First-principles data

Crystal, System, Functional, Remark, Result
Bi substituting for Ge or Si at the CoSi₂(001)/Si₀.₅Ge₀.₅(001) interface, areal density 0.81 × 10¹⁴ cm⁻², DFT-r2SCAN, an idealized interface; this method failed its lab check, change in the conduction-band Schottky barrier with dopant segregation (doped − undoped) -0.02 eV
Co(0001) on Sr2TiO4(001) (K2NiF4 structure), -, r2SCAN+rVV10 with HSE06 band edges, -, electron barrier height 0.38 eV
P21/c NdSe2(100) on F-43m CdSe(110), -, r2SCAN+rVV10 with HSE06 band edges, 4f levels left out, barrier height for holes going from NdSe₂ to CdSe 0.65 eV; barrier height for electrons going from CdSe to NdSe₂ -0.29 eV
WGe2 on Ge(001), -, r2SCAN with HSE06 band edges, -, electron barrier height 0.57 eV; hole barrier height 0.08 eV
junction between In₀.₈₇₅Ga₀.₁₂₅As₀.₆₂₅P₀.₃₇₅ and In₀.₈₇₅Ga₀.₁₂₅As₀.₄₃₇₅P₀.₅₆₂₅ grown on InP(001), -, HSE06 + spin-orbit coupling, -, barrier height for electrons going from In₀.₈₇₅Ga₀.₁₂₅As₀.₆₂₅P₀.₃₇₅ to In₀.₈₇₅Ga₀.₁₂₅As₀.₄₃₇₅P₀.₅₆₂₅ 0.098 eV; barrier height for holes going from In₀.₈₇₅Ga₀.₁₂₅As₀.₆₂₅P₀.₃₇₅ to In₀.₈₇₅Ga₀.₁₂₅As₀.₄₃₇₅P₀.₅₆₂₅ 0.112 eV; calculated energy gap of In₀.₈₇₅Ga₀.₁₂₅As₀.₆₂₅P₀.₃₇₅ 0.729 eV; calculated energy gap of In₀.₈₇₅Ga₀.₁₂₅As₀.₄₃₇₅P₀.₅₆₂₅ 0.939 eV
P6₃/mmc Lu(0001)/Pm3̄m LaZn(111) interface, -, r2SCAN+rVV10, -, ideal work of separation (W_sep) 2.22 J/m^2; shortest distance across the interface 2.74 Å; contact potential across the interface 0.45 eV
β-Ga₂O₃(001) with a ScPd overlayer, -, r2SCAN with HSE06 band edges, this method failed its lab check, electron barrier height -0.06 eV; hole barrier height 4.24 eV
Fd-3m ZnAl2O4(100) on I41/amd Mg2NF(001), -, r2SCAN+rVV10 with HSE06 band edges, -, barrier height for holes going from ZnAl₂O₄ to Mg₂NF -2.29 eV; barrier height for electrons going from Mg₂NF to ZnAl₂O₄ 0.07 eV